Simulation summary

formula, case, method, length of the newly formed S–In bond in the product [Å], length of the newly formed H–P bond in the product [Å]
clean InP(110), "reaction H2S(g) → SH* + H* (dissociative adsorption; SH goes to the In atom and H to the P atom) at two bonded surface atoms (bare In and bare P), 1.47 nm² cell", r²SCAN+rVV10, 2.43, 1.42